DFT results

rev-vdW-DF2 run on tetragonal CaRhSi in P4/nmm, (100) facet, 10.2 Å film finished: density of states within about 0.2 eV of the Fermi level = 0.599 states/eV per atom
r2SCAN+rVV10 run on orthorhombic Zr5In3 in Fmmm finished: density of states within about 0.2 eV of the Fermi level = 0.973 states/eV per atom
DFT-r2SCAN run on hexagonal URuGa in P-62m, (10-10) facet, 5.8 Å film finished: density of states within about 0.2 eV of the Fermi level = 0.948 states/eV per atom, spin polarisation near the Fermi level = 41.70 %, largest spin moment on one atom = 2.183 μB
N12 run on tetragonal Zr5VRu4 in P4/mmm (remark: not the ground state; doubtful) finished: density of states within about 0.2 eV of the Fermi level = 0.688 states/eV per atom
DFT (LDA) run on cubic PdNiZnIn in F-43m finished: density of states within about 0.2 eV of the Fermi level = 0.472 states/eV per atom, mean Fermi velocity = 7.403 10⁵ m/s
DFT-PBEsol run on tetragonal V4Ru4Ir5 in I4/m, (100) facet, 4.8 Å film finished: density of states within about 0.2 eV of the Fermi level = 1.142 states/eV per atom, spin polarisation near the Fermi level = 12.36 %, largest spin moment on one atom = 0.595 μB
DFT-HSE06 run on tetragonal Nb3Ru4Al in P4/mmm, (110) facet, 8.7 Å film (remark: doubtful) finished: density of states within about 0.2 eV of the Fermi level = 0.357 states/eV per atom
r2SCAN+D4 run on Sr4In2Ga in R-3m, (10-11) surface, 4.8 Å film finished: density of states within about 0.2 eV of the Fermi level = 1.486 states/eV per atom